| Crystal | Space group | Functional | Result |
|---|---|---|---|
| (2 0 $\bar{1}$) Sb$_{4}$As$_{2}$Se$_{3}$ surface | C2/m | r2SCAN+rVV10 | surface energy per unit area 0.3 J/m² |
| Ca$_{11}$Si$_{9}$As$_{16}$ | P1 | HSE | ΔE$_{f}$ -0.8 eV atom⁻¹ |